Computed values

Formula  Symmetry  Functional  Magnetic moment per atom [μ_B/atom]
PuAgLiO₄  #74  r²SCAN+U  0.29
CaCdMnF6  P42nm  r²SCAN+U  0.56
Sr₈As₃P₂  #65  r²SCAN+rVV10  0.07
RhCu₂BaF₈  #12  DFT (r2SCAN)  0.08
TaCrCuS₄  #74  DFT (r2SCAN)  0.00
Ba5Au2Zn  I4/mcm  DFT (r2SCAN)  0.01
MoCr2MnB4  Pmm2  DFT (r2SCAN)  0.00
Sc6Fe5Al7  P63/mcm  DFT (r2SCAN)  0.00
Ca2MnSe3  Pnma  DFT (r2SCAN)  0.00
Ir₂Mn  #8  DFT (r2SCAN)  0.00
CoTi₂P  #11  DFT (r2SCAN)  0.00
FeMnYO₅  #55  r²SCAN+U  0.25